Simulation summary

transition-state theory on optB88-vdW//r2SCAN+rVV10 predicts that (cyclopentadienyl)tris(dimethylamido)hafnium adsorbed on a full inhibitor layer of trimethylamine (bound by NMe3 → C3H8N* + ½ H2; 3.2 per nm²), less one molecule per cell, on bare Ru(0001) (1.57 nm² cell) (remark: not checked against measurements; with estimated vibrations) has a Arrhenius activation energy of molecular desorption (250 °C) of 1.08 eV, a log10 of the rate constant of molecular desorption in s⁻¹ (150 °C) of 6.3, a log10 of the rate constant of molecular desorption in s⁻¹ (250 °C) of 8.7 and a log10 of the rate constant of molecular desorption in s⁻¹ (350 °C) of 10.4.

r2SCAN on r2SCAN+rVV10 geometries gives a Si atom (bonded to N and 3 C) of intact adsorbed SiMe3(NMe2) on clean (001) face of TiSi2 in the C54 structure (surface coverage 0.64 nm⁻²) (remark: the thin slab distorts; the surface is metastable, as it has a lower form; a bond of the surface opens) a Bader charge of Si (ground state) of 2.83 e.

ωB97M-V/SMD//B3LYP-D4 predicts that Si–O bond cleavage in Si(OH)2F-OSi(OH)3 (a cluster model of SiO2) by OH⁻ in aqueous solution (1 further explicit water, etchant at 1 mol/L, associative path) (remark: this method missed its lab check; with so few waters the separated reactants lie too high, so the etchant seems too reactive) has a Gibbs energy barrier at 25 °C (largest rise from the reactants or any minimum reached first) of 39.4 kJ/mol and a log10 of the Eyring rate per bond in s⁻¹ (25 °C, 1 mol/L of etchant) of 5.9.

optB88-vdW//rev-vdW-DF2 gives IrF2 on N/Ir(211) at an N precoverage of 3.7 atoms/nm² (cell cross-section 1.09 nm^2) (remark: the same calculation in rev-vdW-DF2 missed its lab check on clean surfaces; an adsorbed state may be short-lived) a formation energy (against Ir(s), HF(g) and H2(g)) of 0.37 eV and a change in adsorption energy from the clean surface (positive if weaker) of 0.31 eV.